Relaxed structures from a DFT study of Ta on W's site at the 1/2⟨111⟩ 71° mixed dislocation in W (Im-3m)

They can include metastable forms and reference structures, such as a clean host or a free molecule. Learned potentials proposed many of the starting structures, and made any amorphous part.

The defect in the dipole's cell (TaW608), relaxed in PBEsol with the first 417 atoms held:
609
Lattice="37.532 0 -0.4553 1.2473 31.2353 0.4388 0 0 8.1959" pbc="T T T"
W 36.922 8.81 -0.157
W 33.022 10.916 -0.154
W 36.726 13.341 -0.213
W 25.342 1.913 -0.13
W 33.29 2.059 -0.055
W 29.279 4.149 -0.1
W 21.42 4.219 -0.142
W 37.208 4.397 -0.07
W 25.363 6.362 -0.116
W 33.159 6.452 -0.11
W 17.566 6.561 -0.118
W 29.231 8.595 -0.12
W 21.526 8.669 -0.101
W 25.385 10.83 -0.106
W 17.797 11.057 -0.054
W 21.614 13.177 -0.065
W 37.399 0.061 0.01
W 13.908 8.953 -0.039
W 6.756 9.249 0.12
W 10.371 11.446 0.058
W 6.653 13.708 0.131
W 2.994 11.273 0.212
W 22.564 31.059 0.244
W 3.523 6.744 0.343
W 3.838 2.419 0.469
W 7.911 0.322 0.568
W 7.907 4.784 0.565
W 15.943 0.062 0.672
W 20.04 2.066 0.737
W 11.978 2.424 0.666
W 35.546 11.012 0.735
W 27.98 1.911 0.811
W 24.043 4.155 0.781
W 31.907 4.207 0.823
W 16.131 4.413 0.751
W 27.957 6.356 0.797
W 20.171 6.474 0.792
W 35.771 6.537 0.798
W 12.288 6.76 0.789
W 24.091 8.611 0.802
W 31.803 8.641 0.783
W 16.423 8.842 0.838
W 27.934 10.818 0.79
W 20.313 10.959 0.836
W 35.968 2.169 0.872
W 12.826 11.303 0.92
W 16.62 13.393 0.892
W 16.709 17.959 0.935
W 9.076 9.259 1.008
W 9.16 13.718 0.997
W 12.926 15.843 0.955
W 9.161 18.182 1.005
W 5.337 20.39 1.029
W 12.977 20.359 0.983
W 16.852 22.491 0.982
W 9.16 22.655 1.008
W 13.052 24.835 1.013
W 5.264 24.85 1.003
W 1.271 26.945 0.972
W 17.036 26.93 1.043
W 9.16 27.111 1.008
W 5.193 29.272 0.968
W 13.122 29.267 1.047
W 5.451 11.428 1.072
W 1.678 13.475 1.123
W 5.385 15.907 1.051
W 1.912 8.925 1.174
W 2.36 4.516 1.311
W 6.277 6.861 1.318
W 2.561 0.18 1.399
W 6.558 2.53 1.437
W 10.575 0.283 1.526
W 14.682 2.297 1.61
W 10.719 4.663 1.593
W 22.698 1.971 1.667
W 30.627 1.967 1.747
W 26.66 4.128 1.707
W 18.784 4.309 1.671
W 34.549 4.293 1.742
W 22.768 6.404 1.702
W 30.556 6.389 1.712
W 14.949 6.658 1.708
W 26.66 8.584 1.707
W 18.968 8.748 1.732
W 34.368 8.715 1.682
W 30.483 10.849 1.685
W 22.843 10.88 1.731
W 11.452 9.096 1.848
W 15.3 11.17 1.795
W 19.111 13.28 1.779
W 15.421 15.735 1.838
W 7.911 11.514 1.931
W 11.654 13.638 1.864
W 7.902 15.95 1.929
W 11.69 18.141 1.892
W 15.507 20.279 1.878
W 7.886 20.421 1.924
W 4.017 22.598 1.932
W 11.729 22.629 1.912
W 15.649 24.765 1.923
W 7.863 24.883 1.917
W 3.912 27.032 1.891
W 11.777 27.084 1.933
W 7.839 29.327 1.903
W 4.376 9.074 2.019
W 4.16 13.613 1.998
W 4.102 18.114 1.963
W 15.78 29.173 1.978
W 19.877 31.177 2.043
W 0.517 11.131 2.072
W 0.861 6.637 2.158
W 35.952 31.177 2.249
W 5.245 0.282 2.342
W 1.129 2.289 2.257
W 5.096 4.655 2.27
W 9.261 2.533 2.429
W 13.256 0.18 2.469
W 17.369 2.176 2.541
W 9.531 6.867 2.54
W 36.726 13.341 2.519
W 25.342 1.913 2.602
W 29.279 4.149 2.632
W 21.42 4.219 2.59
W 13.451 4.529 2.555
W 25.363 6.362 2.616
W 33.159 6.452 2.622
W 17.566 6.561 2.614
W 29.231 8.595 2.612
W 21.526 8.669 2.631
W 36.922 8.81 2.575
W 25.385 10.83 2.626
W 33.022 10.916 2.578
W 37.399 0.061 2.742
W 33.29 2.059 2.677
W 37.208 4.397 2.662
W 13.908 8.953 2.693
W 17.797 11.057 2.678
W 21.614 13.177 2.667
W 14.137 13.515 2.74
W 17.91 15.619 2.723
W 10.371 11.446 2.79
W 10.42 15.925 2.807
W 14.206 18.062 2.78
W 6.628 18.173 2.849
W 18.023 20.182 2.768
W 10.435 20.409 2.82
W 6.588 22.644 2.835
W 14.294 22.57 2.815
W 18.254 24.677 2.832
W 2.66 24.786 2.824
W 10.456 24.877 2.831
W 6.541 27.09 2.815
W 2.529 29.18 2.769
W 10.478 29.326 2.844
W 6.756 9.249 2.852
W 2.994 11.273 2.944
W 6.653 13.708 2.863
W 2.88 15.809 2.904
W 2.798 20.323 2.869
W 14.401 27.02 2.856
W 18.451 29.062 2.905
W 22.564 31.059 2.976
W 3.523 6.744 3.075
W 3.838 2.419 3.201
W 7.911 0.322 3.3
W 7.907 4.784 3.297
W 15.943 0.062 3.404
W 11.978 2.424 3.398
W 27.98 1.911 3.543
W 20.04 2.066 3.469
W 24.043 4.155 3.513
W 16.131 4.413 3.483
W 27.957 6.356 3.529
W 20.171 6.474 3.524
W 35.771 6.537 3.53
W 12.288 6.76 3.521
W 24.091 8.611 3.534
W 31.803 8.641 3.515
W 27.934 10.818 3.522
W 35.546 11.012 3.467
W 35.968 2.169 3.604
W 31.907 4.207 3.555
W 16.423 8.842 3.57
W 20.313 10.959 3.568
W 16.62 13.393 3.624
W 9.076 9.259 3.741
W 12.826 11.303 3.652
W 9.16 13.718 3.729
W 12.926 15.843 3.687
W 16.709 17.959 3.667
W 9.161 18.182 3.737
W 12.977 20.359 3.715
W 16.852 22.491 3.714
W 9.16 22.655 3.74
W 13.052 24.835 3.745
W 5.264 24.85 3.735
W 1.271 26.945 3.704
W 9.16 27.111 3.74
W 5.193 29.272 3.7
W 5.451 11.428 3.804
W 5.385 15.907 3.783
W 5.337 20.39 3.761
W 17.036 26.93 3.775
W 13.122 29.267 3.779
W 1.912 8.925 3.906
W 1.678 13.475 3.855
W 2.36 4.516 4.043
W 6.277 6.861 4.05
W 2.561 0.18 4.131
W 6.558 2.53 4.169
W 10.576 0.283 4.258
W 14.682 2.297 4.342
W 10.719 4.663 4.325
W 22.698 1.971 4.399
W 26.66 4.128 4.439
W 18.784 4.309 4.403
W 22.768 6.404 4.434
W 30.556 6.389 4.444
W 14.949 6.658 4.44
W 26.66 8.584 4.439
W 34.368 8.715 4.414
W 30.483 10.849 4.417
W 30.627 1.967 4.479
W 34.549 4.293 4.474
W 18.968 8.748 4.464
W 22.843 10.88 4.463
W 15.3 11.17 4.526
W 19.111 13.28 4.511
W 11.452 9.096 4.58
W 11.655 13.638 4.596
W 15.421 15.735 4.57
W 11.69 18.141 4.624
W 15.507 20.279 4.61
W 11.729 22.629 4.644
W 7.863 24.883 4.649
W 3.912 27.032 4.623
W 7.839 29.327 4.635
W 7.911 11.514 4.663
W 4.16 13.613 4.73
W 7.902 15.95 4.661
W 4.102 18.114 4.695
W 7.886 20.421 4.656
W 4.017 22.598 4.664
W 15.649 24.765 4.655
W 11.777 27.084 4.665
W 15.78 29.173 4.71
W 4.376 9.074 4.751
W 0.517 11.131 4.804
W 19.877 31.177 4.775
W 0.861 6.637 4.89
W 1.129 2.289 4.989
W 5.096 4.655 5.002
W 35.952 31.177 4.981
W 5.245 0.282 5.074
W 13.256 0.18 5.201
W 9.261 2.533 5.161
W 25.342 1.913 5.334
W 17.369 2.176 5.273
W 21.42 4.219 5.322
W 13.451 4.529 5.287
W 25.363 6.362 5.348
W 17.566 6.561 5.346
W 9.53 6.866 5.272
W 29.231 8.595 5.344
W 36.922 8.81 5.307
W 33.022 10.916 5.31
W 36.726 13.341 5.251
W 33.29 2.059 5.409
W 29.279 4.149 5.364
W 37.207 4.397 5.394
W 33.159 6.452 5.354
W 21.526 8.669 5.363
W 13.908 8.953 5.425
W 25.385 10.83 5.358
W 17.797 11.057 5.41
W 21.614 13.177 5.399
W 37.399 0.061 5.474
W 10.371 11.446 5.522
W 14.137 13.515 5.472
W 17.91 15.619 5.455
W 10.42 15.925 5.539
W 14.206 18.062 5.511
W 18.023 20.182 5.5
W 14.294 22.57 5.547
W 6.541 27.09 5.547
W 2.529 29.18 5.501
W 6.756 9.249 5.584
W 6.653 13.708 5.595
W 2.88 15.809 5.636
W 6.628 18.173 5.581
W 2.798 20.323 5.601
W 10.435 20.409 5.552
W 6.588 22.644 5.567
W 18.254 24.677 5.564
W 2.66 24.786 5.556
W 10.456 24.877 5.563
W 14.401 27.02 5.588
W 18.451 29.062 5.637
W 10.478 29.326 5.576
W 2.994 11.273 5.676
W 22.564 31.059 5.708
W 3.523 6.744 5.807
W 3.838 2.419 5.933
W 7.911 0.322 6.032
W 7.907 4.784 6.029
W 15.943 0.062 6.136
W 11.978 2.424 6.13
W 20.04 2.066 6.201
W 24.043 4.155 6.245
W 16.131 4.413 6.215
W 31.803 8.641 6.246
W 35.546 11.012 6.199
W 27.98 1.911 6.275
W 35.968 2.169 6.336
W 31.907 4.207 6.287
W 27.957 6.356 6.261
W 20.171 6.474 6.256
W 35.771 6.537 6.262
W 12.288 6.76 6.253
W 24.091 8.611 6.266
W 16.423 8.842 6.302
W 27.934 10.818 6.254
W 20.313 10.959 6.3
W 12.826 11.303 6.384
W 16.62 13.393 6.356
W 12.926 15.843 6.419
W 16.709 17.959 6.399
W 12.977 20.359 6.447
W 16.852 22.491 6.446
W 1.271 26.945 6.436
W 5.193 29.272 6.432
W 9.076 9.26 6.472
W 5.451 11.428 6.536
W 9.16 13.718 6.46
W 5.385 15.907 6.515
W 9.161 18.182 6.469
W 5.337 20.39 6.493
W 9.16 22.655 6.472
W 13.052 24.835 6.477
W 5.264 24.85 6.467
W 17.036 26.93 6.507
W 9.16 27.111 6.472
W 13.122 29.267 6.511
W 1.912 8.925 6.638
W 1.678 13.475 6.587
W 2.36 4.516 6.775
W 6.277 6.861 6.782
W 2.561 0.18 6.863
W 6.558 2.53 6.901
W 10.575 0.283 6.99
W 22.698 1.971 7.132
W 14.682 2.297 7.074
W 18.784 4.309 7.135
W 10.719 4.663 7.057
W 34.368 8.715 7.146
W 30.483 10.849 7.149
W 30.627 1.967 7.211
W 26.66 4.128 7.171
W 34.549 4.293 7.206
W 22.768 6.404 7.166
W 30.556 6.389 7.176
W 14.949 6.658 7.172
W 26.66 8.584 7.171
W 18.968 8.748 7.196
W 22.843 10.88 7.195
W 19.111 13.28 7.243
W 11.452 9.096 7.312
W 15.3 11.17 7.259
W 11.654 13.638 7.328
W 15.421 15.735 7.302
W 15.507 20.279 7.342
W 7.911 11.514 7.395
W 7.902 15.95 7.393
W 4.102 18.114 7.427
W 11.69 18.141 7.356
W 7.886 20.421 7.388
W 4.017 22.598 7.396
W 11.729 22.629 7.376
W 15.649 24.765 7.387
W 7.863 24.883 7.381
W 3.912 27.032 7.355
W 11.777 27.084 7.397
W 15.78 29.173 7.442
W 7.839 29.327 7.367
W 4.376 9.074 7.483
W 0.517 11.131 7.536
W 4.16 13.613 7.462
W 19.877 31.177 7.507
W 0.861 6.637 7.622
W 1.129 2.289 7.721
W 5.096 4.655 7.734
W 35.952 31.177 7.713
W 5.245 0.282 7.806
W 13.256 0.18 7.933
W 9.261 2.532 7.893
W 17.369 2.176 8.005
W 13.451 4.529 8.019
W 9.531 6.866 8.004
W 14.137 13.515 8.204
W 17.91 15.619 8.187
W 14.206 18.062 8.244
W 18.023 20.182 8.232
W 2.529 29.18 8.234
W 10.42 15.925 8.271
W 6.628 18.173 8.313
W 2.798 20.323 8.333
W 10.435 20.409 8.284
W 6.588 22.644 8.299
W 14.294 22.57 8.279
W 18.254 24.677 8.296
W 2.66 24.786 8.288
W 10.456 24.877 8.295
W 14.401 27.02 8.32
W 6.541 27.09 8.279
W 10.478 29.326 8.308
W 2.88 15.809 8.368
W 18.451 29.062 8.369
W 29.192 13.066 -0.135
W 26.312 24.369 0.184
W 22.372 26.708 0.162
W 26.56 28.707 0.288
W 30.736 26.597 0.448
W 30.576 30.959 0.373
W 34.694 28.952 0.457
W 35.301 20.108 0.641
W 34.96 24.602 0.555
W 35.431 15.555 0.689
W 31.658 17.627 0.718
W 31.449 22.167 0.696
W 24.13 13.096 0.822
W 31.718 13.125 0.75
W 27.918 15.288 0.784
W 24.163 17.595 0.849
W 27.9 19.721 0.785
W 20.399 15.502 0.876
W 20.517 20.067 0.919
W 24.356 22.137 0.866
W 1.452 22.523 1.032
W 20.873 24.58 1.006
W 1.59 18.018 1.079
W 25.106 26.575 1.127
W 21.139 28.941 1.105
W 25.245 30.956 1.189
W 29.265 28.714 1.28
W 33.261 31.061 1.315
W 29.557 24.399 1.407
W 33.465 26.726 1.404
W 37.385 29.071 1.387
W 37.805 20.226 1.523
W 33.905 22.314 1.536
W 37.582 24.701 1.46
W 34.229 13.222 1.635
W 37.92 15.685 1.569
W 34.14 17.764 1.59
W 30.362 19.818 1.639
W 26.659 13.056 1.709
W 30.435 15.332 1.663
W 26.66 17.52 1.716
W 26.727 21.973 1.714
W 22.893 15.393 1.758
W 19.199 17.845 1.822
W 22.988 19.93 1.794
W 19.396 22.396 1.875
W 23.538 24.477 1.928
W 19.69 26.825 1.964
W 23.844 28.813 2.05
W 27.909 30.918 2.147
W 27.917 26.464 2.154
W 31.987 28.826 2.246
W 36.147 26.842 2.329
W 36.431 22.428 2.415
W 32.304 24.499 2.372
W 32.939 15.431 2.542
W 36.625 17.898 2.472
W 32.823 19.966 2.501
W 29.192 13.066 2.597
W 25.4 15.311 2.639
W 29.166 17.53 2.583
W 29.052 22.003 2.61
W 21.681 17.72 2.705
W 25.44 19.785 2.658
W 21.907 22.284 2.751
W 26.304 24.376 2.919
W 22.372 26.707 2.894
W 26.561 28.709 3.02
W 30.576 30.959 3.105
W 30.735 26.595 3.178
W 34.695 28.952 3.189
W 34.961 24.602 3.286
W 35.432 15.555 3.42
W 31.658 17.629 3.448
W 35.301 20.108 3.372
W 31.442 22.171 3.423
W 31.718 13.125 3.482
W 27.918 15.288 3.515
W 27.903 19.724 3.515
W 24.13 13.096 3.554
W 20.399 15.502 3.608
W 24.163 17.595 3.58
W 24.358 22.137 3.597
W 20.516 20.067 3.65
W 20.873 24.58 3.738
W 1.59 18.018 3.81
W 1.451 22.523 3.764
W 21.139 28.941 3.837
W 25.106 26.575 3.859
W 25.245 30.957 3.921
W 29.265 28.715 4.012
W 33.261 31.062 4.048
W 29.553 24.395 4.127
W 33.465 26.727 4.136
W 37.385 29.071 4.119
W 37.582 24.701 4.192
W 37.92 15.685 4.301
W 34.139 17.765 4.323
W 37.805 20.226 4.255
W 33.907 22.315 4.268
W 26.659 13.056 4.441
W 34.229 13.221 4.367
W 30.435 15.333 4.396
W 26.659 17.518 4.448
W 30.365 19.814 4.372
W 26.727 21.973 4.441
W 22.893 15.392 4.49
W 22.988 19.93 4.526
W 19.199 17.845 4.554
W 19.396 22.396 4.607
W 23.538 24.477 4.66
W 19.69 26.825 4.696
W 23.843 28.814 4.782
W 27.918 26.464 4.886
W 27.909 30.918 4.879
W 31.988 28.828 4.977
W 36.429 22.428 5.147
W 32.306 24.499 5.102
W 36.146 26.842 5.061
W 36.625 17.898 5.203
W 32.824 19.968 5.23
W 29.192 13.066 5.328
W 32.94 15.431 5.273
W 29.163 17.53 5.312
W 29.052 22.006 5.316
W 25.4 15.311 5.371
W 21.681 17.72 5.437
W 25.441 19.782 5.385
W 21.904 22.283 5.483
W 22.372 26.707 5.626
W 26.312 24.373 5.651
W 26.56 28.708 5.752
W 30.576 30.96 5.837
W 30.736 26.597 5.908
W 34.694 28.952 5.921
W 34.961 24.603 6.018
W 35.301 20.108 6.105
W 31.718 13.125 6.215
W 27.918 15.288 6.248
W 35.431 15.555 6.153
W 31.656 17.631 6.181
W 27.907 19.728 6.246
W 31.436 22.169 6.152
W 24.13 13.097 6.286
W 20.399 15.502 6.34
W 24.163 17.595 6.313
W 24.353 22.136 6.326
W 20.516 20.066 6.383
W 1.59 18.018 6.543
W 1.451 22.523 6.496
W 20.873 24.581 6.471
W 25.107 26.573 6.591
W 21.139 28.941 6.569
W 29.265 28.714 6.744
W 25.244 30.956 6.653
W 29.568 24.416 6.842
W 33.261 31.062 6.78
W 37.582 24.701 6.924
W 33.465 26.725 6.868
W 37.385 29.071 6.851
W 37.92 15.685 7.033
W 37.805 20.226 6.987
W 33.906 22.315 6.999
W 34.23 13.221 7.099
W 30.435 15.333 7.126
W 34.139 17.765 7.054
W 30.368 19.809 7.101
W 26.659 13.056 7.173
W 22.893 15.392 7.222
W 26.658 17.518 7.179
W 26.703 21.961 7.164
W 19.199 17.845 7.286
W 22.988 19.93 7.257
W 19.395 22.396 7.339
W 23.538 24.476 7.392
W 19.69 26.825 7.428
W 23.843 28.813 7.514
W 27.918 26.464 7.619
W 27.909 30.918 7.611
W 31.987 28.825 7.71
W 32.304 24.499 7.835
W 36.147 26.842 7.793
W 36.625 17.898 7.935
W 36.428 22.428 7.879
W 32.939 15.432 8.005
W 29.165 17.53 8.046
W 32.823 19.967 7.963
W 25.4 15.312 8.103
W 25.44 19.784 8.12
Ta 29.039 22.03 8.061
W 21.681 17.72 8.169
W 21.907 22.284 8.215
